DFT results

TeMoO6 (space group P4/mbm)
functional: DFT (PBEsol)
remark: doubtful: the gap is so narrow that the bands may be inverted
direction-averaged hole mass mh (harmonic mean): 1.645 m_0

SrO, sheet
functional: DFT (r2SCAN)
direction-averaged hole mass mh (harmonic mean): 0.622 m_0

GeZr2O6 (space group C2)
functional: DFT (PBE)
remark: doubtful
direction-averaged hole mass mh (harmonic mean): 3.443 m_0

Lu4Y2O9 (space group R3)
functional: DFT (r2SCAN)
direction-averaged hole mass mh (harmonic mean): 0.960 m_0

LiBiO3 (space group R-3c)
functional: WC
remark: doubtful
direction-averaged hole mass mh (harmonic mean): 2.663 m_0

BaSnZr2O6 (space group Amm2)
functional: BLYP
remark: doubtful
direction-averaged hole mass mh (harmonic mean): 1.964 m_0

low clinoenstatite MgSiO3, biaxially strained by -1.6% in the (010) plane
functional: DFT (PBEsol)
direction-averaged hole mass mh (harmonic mean): 5.545 m_0
strain energy: 4.108 meV/atom
⟨σ∥⟩ (tension positive): -4.003 GPa

TaNb2AsO10 (space group Pm), at 2.5 GPa
functional: DFT (PBE)
remark: doubtful
direction-averaged hole mass mh (harmonic mean): 7.342 m_0

orthorhombic La2TiO5, biaxially strained by -2% in the (001) plane
functional: DFT (PBEsol)
direction-averaged hole mass mh (harmonic mean): 2.278 m_0
strain energy: 6.433 meV/atom
⟨σ∥⟩ (tension positive): -3.332 GPa

CeOSe (space group F-43m)
functional: DFT (LDA)
direction-averaged hole mass mh (harmonic mean): 1.153 m_0

Bi2SbAsSe3Te3, sheet, both in-plane lattice constants changed by +2%
functional: DFT (PBEsol)
remark: doubtful
direction-averaged hole mass mh (harmonic mean): 0.886 m_0

HfTi3O8 (space group C222), under uniaxial strain of +1.2% in the [010] direction
functional: DFT (PBE)
remark: doubtful
direction-averaged hole mass mh (harmonic mean): 2.641 m_0

WMo3S6Se2 (space group Cm)
functional: GFN1-xTB (tight binding)
remark: doubtful: it relaxed to a cell whose proportions differ from the given one's by over 8%
direction-averaged hole mass mh (harmonic mean): 0.929 m_0
G_Hill: 27.40 GPa
VRH Young's modulus: 70.22 GPa
νH: 0.282

SnGe3SSe3 (space group Pm)
functional: DFT (LDA)
direction-averaged hole mass mh (harmonic mean): 0.311 m_0

LuNbO4 (space group P-4m2), external pressure of 12 GPa
functional: PW91
direction-averaged hole mass mh (harmonic mean): 1.365 m_0

InGa3B4O12 (space group R32)
functional: RPBE
remark: doubtful
direction-averaged hole mass mh (harmonic mean): 3.703 m_0

Sc2Hf2O5Se2 (space group I4/mmm), external pressure of 4 GPa
functional: DFT (PBEsol)
direction-averaged hole mass mh (harmonic mean): 0.457 m_0

Cs2Sn2Cl3Br3 (space group P4mm), biaxially strained by +0.8% in the (110) plane
functional: DFT (LDA)
direction-averaged hole mass mh (harmonic mean): 0.180 m_0

K2TaNbO6 (space group P4mm)
functional: WC
direction-averaged hole mass mh (harmonic mean): 1.525 m_0

ScIn2GaN4 (space group P3m1), biaxially strained by -1.2% in the (0001) plane
functional: DFT (PBE)
direction-averaged hole mass mh (harmonic mean): 0.610 m_0
strain energy: 3.487 meV/atom
⟨σ∥⟩ (tension positive): -3.108 GPa

AgCuCl2 (space group P3m1)
functional: AM05
direction-averaged hole mass mh (harmonic mean): 1.098 m_0

LiNbO3-type ZnGeO3 (space group R3c)
functional: DFT (LDA)
direction-averaged hole mass mh (harmonic mean): 2.537 m_0

HfZrSi2O8 (space group Amm2), external pressure of 1.5 GPa
functional: rev-vdW-DF2
direction-averaged hole mass mh (harmonic mean): 1.306 m_0

WMoS4, sheet, uniaxial strain of +2% in the sheet plane, transverse to the shortest primitive vector
functional: DFT (PBE)
direction-averaged hole mass mh (harmonic mean): 0.467 m_0

BaMgHfZrO6 (space group I-4)
functional: mBJ
direction-averaged hole mass mh (harmonic mean): 1.524 m_0

HgZn4Se4Te (space group Imm2), biaxially strained by +1.2% in the (001) plane
functional: DFT (r2SCAN)
direction-averaged hole mass mh (harmonic mean): 0.213 m_0

In2GaAlO6 (space group R3), -1.6% biaxial strain in the (0001) plane
functional: DFT (PBE)
remark: doubtful
direction-averaged hole mass mh (harmonic mean): 2.063 m_0

K5AuPBi (space group P63mc)
functional: DFT (LDA)
remark: doubtful
direction-averaged hole mass mh (harmonic mean): 1.803 m_0

Si3CO8 (space group C2)
functional: DFT (PBEsol)
direction-averaged hole mass mh (harmonic mean): 2.181 m_0
G_Hill: 49.23 GPa
VRH Young's modulus: 97.65 GPa

Cd2Zn3S5 (space group R3m), biaxially strained by -1% in the (11-20) plane
functional: WC
direction-averaged hole mass mh (harmonic mean): 0.438 m_0
strain energy: 1.554 meV/atom
⟨σ∥⟩ (tension positive): -1.100 GPa

K2SbNbO6 (space group Fm-3m)
functional: DFT (PBE)
remark: doubtful
direction-averaged hole mass mh (harmonic mean): 1.401 m_0

SiH (space group P-3m1), biaxially strained by -1% in the (0001) plane
functional: DFT (LDA)
direction-averaged hole mass mh (harmonic mean): 0.281 m_0
strain energy: 1.645 meV/atom
⟨σ∥⟩ (tension positive): -1.530 GPa